First-principles data

Formula	Space group	System	Functional	Remark	Result
RuCo$_6$Rh$_2$	Immm, #71	-	MACE-MPA-0 (machine-learned potential)	-	shear modulus (Hill average) 107.8 GPa; Young's modulus (Hill average) 275.4 GPa; highest zone-centre vibration of the computed cell 216.7 cm⁻¹; energy of mixing from RuRh8 and RuCo8 in the I4/mmm structure 40.92 meV/atom; Poisson's ratio (Hill average) 0.278; longitudinal speed of sound in a polycrystal 5.929 km/s
Mg4Ir2GeSi	P-6m2	(11-20) surface, 8.4 Å film	HSE06 hybrid DFT	-	density of states within about 0.2 eV of the Fermi level 0.239 states/eV per atom
ScAuCuGa	F$\bar{4}$3m, #216	-	PET-OMAD-S (machine-learned potential)	-	volume 15.8 Å³ per atom
ordered In$_{0.25}$Al$_{0.75}$As$_{0.5}$P$_{0.5}$	Pmm2, #25	-	evGW0@r2SCAN	-	theoretical band gap 1.99 eV
Ag$_2$TlAlS$_4$	I$\bar{4}$, #82	-	r2SCAN meta-GGA	-	bulk modulus 61 GPa
Pd7Cu	Fm-3m	neutral Pd vacancy (next to 12 Pd), 32-atom cell, Pd-rich	PET-OMAD-S (machine-learned potential)	-	formation energy 1.49 eV
MgScPt	P$\bar{6}$2m, #189	-	r2SCAN meta-GGA	-	density of states within about 0.2 eV of the Fermi level 0.724 states/eV per atom
Co4AlB	I422	-	MS2	-	theoretical band gap 0.00 eV
cuprous telluride	Cmcm, #63	-	HSE06+D3(BJ)	-	density of states within about 0.2 eV of the Fermi level 0.311 states/eV per atom
Na$_2$BiInSe$_4$	P2/m, #10	-	DFT (PBEsol)	-	bulk modulus 39 GPa
BaPo	Fm-3m	Sr substituting for Ba, 1 in 16	HSE06 hybrid DFT	-	theoretical widest gap near the Fermi level 2.088 eV; theoretical gap between filled and empty levels 2.088 eV
rubidium nickel tribromide	P6$_3$/mmc, #194	neutral interstitial fluorine (F$_{i}$), 30-atom cell, from the pure elements	WC	not the ground state; doubtful: it includes the strain energy of another functional's geometry	formation energy -1.01 eV